First-principles data

## monoclinic hafnium(IV) oxide (space group P21/c), lanthanum dopant on a hafnium site paired with interstitial lithium (La_Hf–Li_i), charge +1, spin 1/2, about C1 symmetry, nucleus: O with 1 Li at 2.02 Å, 2 Hf at 2.03 to 2.11 Å, 1 O at 2.13 Å and 1 La at 2.45 Å, 2.13 Å from the atom with the most spin
DFT-HSE06 results
principal component of A(¹⁷O) with the smallest absolute value: 3.73 MHz
¹⁷O principal hyperfine coupling constant (middle by magnitude): 4.99 MHz
largest-magnitude principal value of the ¹⁷O hyperfine tensor: -180 MHz
core contribution to the ¹⁷O Fermi contact term: 52.6 MHz

## α-cristobalite SiO2(101) with 4.9 single silanols per nm², band of the Si-O stretch of OH bonded to Si (mixed with the motion of the slab's own bonds; the higher in wavenumber of 2 such; 2 modes per cell) at the reacting site before the step O-HfCl3* + MeNH2 → O-HfCl2(NHMe)* + HCl (earlier: HfCl4 binds at O-H and loses Cl as HCl), 1.6 nm² cell
r2SCAN+rVV10 results
remark: such values missed their lab check in r2SCAN+rVV10
ω_harm (intensity-weighted mean): 983 cm-1
harmonic band position after H → D exchange: 959 cm-1